Computed values

r²SCAN+rVV10 gives Rb5Nb2S4Br9 (space group Immm) an average Bader charge of Rb of 0.85 e, an average Bader charge of Nb of 1.79 e, an average Bader charge of S of -0.41 e and an average Bader charge of Br of -0.69 e.
r²SCAN gives Y3AgAu2In3 (space group P-62m) an average Bader charge of Y of 1.72 e, an average Bader charge of Ag of -0.96 e, an average Bader charge of Au of -1.79 e and an average Bader charge of In of -0.21 e.
r²SCAN gives magnesium orthogermanate (space group Fddd) an average Bader charge of Mg of 1.77 e, an average Bader charge of Ge of 2.40 e and an average Bader charge of O of -1.48 e.
r²SCAN gives ThIr2Si2 (space group P4/nmm) an average Bader charge of Th of 1.95 e, an average Bader charge of Ir of -1.81 e and an average Bader charge of Si of 0.84 e.